Computed values

| Compound | Symmetry | Functional | Remark | Result |
|---|---|---|---|---|
| trigonal PtC | P312 | r2SCAN+rVV10 | the magnetic order is undecided | site magnetic moment (max.) 0.40 μ_B; magnetic polarization J 0.15 T; absolute value of the spin polarization at EF 20 %; lowest energy among non-FM spin configurations, referenced to FM 2 meV per magnetic atom |
| monoclinic BaCo2SnN2 | P2_1/c | DFT (r2SCAN) | - | site magnetic moment (max.) 0.82 μ_B; magnetic polarization J 0.00 T; absolute value of the spin polarization at EF 0.00 %; lowest energy among non-FM spin configurations, referenced to FM -9 meV per magnetic atom |
| monoclinic Tb2Mn2O5 | Cm | DFT (r2SCAN) | 4f moments left out | site magnetic moment (max.) 4.04 μ_B; magnetic polarization J 0.00 T; lowest energy among non-FM spin configurations, referenced to FM -75 meV per magnetic atom |
| tetragonal Cs2MnInF6 | P4_2/mmc | DFT (r2SCAN) | - | site magnetic moment (max.) 4.07 μ_B; magnetic polarization J 0.00 T; lowest energy among non-FM spin configurations, referenced to FM -19 meV per magnetic atom |
| triclinic GaCrGeS5 | P-1 | r2SCAN+rVV10 | the magnetic order is undecided | site magnetic moment (max.) 2.72 μ_B; magnetic polarization J 0.21 T; lowest energy among non-FM spin configurations, referenced to FM -1 meV per magnetic atom |
| orthorhombic Cu2HfO4 | Imma | DFT (r2SCAN) | - | site magnetic moment (max.) 0.72 μ_B; magnetic polarization J 0.29 T; absolute value of the spin polarization at EF 100 %; lowest energy among non-FM spin configurations, referenced to FM 12 meV per magnetic atom |
| monoclinic Cu3Cr2F17 | C2/m | r2SCAN+rVV10 | - | site magnetic moment (max.) 1.52 μ_B; magnetic polarization J 0.00 T; lowest energy among non-FM spin configurations, referenced to FM -74 meV per magnetic atom |
| tetragonal BaV2Se4 | I422 | DFT (r2SCAN) | - | site magnetic moment (max.) 1.79 μ_B; magnetic polarization J 0.00 T; absolute value of the spin polarization at EF 0.00 %; lowest energy among non-FM spin configurations, referenced to FM -4.7 meV per magnetic atom |
| monoclinic Sr2Pb2MnFeTaWO12 | Cc | DFT (r2SCAN) | - | site magnetic moment (max.) 3.97 μ_B; magnetic polarization J 0.00 T; lowest energy among non-FM spin configurations, referenced to FM -117 meV per magnetic atom |
| rhombohedral AuIrO4 | R-3m | DFT (r2SCAN) | the magnetic order is undecided | site magnetic moment (max.) 0.28 μ_B; magnetic polarization J 0.10 T; absolute value of the spin polarization at EF 11 %; lowest energy among non-FM spin configurations, referenced to FM 0.0 meV per magnetic atom |
| rhombohedral SrNb2O5 | R3m | DFT (r2SCAN) | the magnetic order is undecided | site magnetic moment (max.) 0.18 μ_B; magnetic polarization J 0.03 T; absolute value of the spin polarization at EF 27 %; lowest energy among non-FM spin configurations, referenced to FM 0.0 meV per magnetic atom |
| rhombohedral BaFe2TiO6 | R3m | r2SCAN+U | the magnetic order is undecided | site magnetic moment (max.) 3.92 μ_B; magnetic polarization J 0.12 T; lowest energy among non-FM spin configurations, referenced to FM -195 meV per magnetic atom |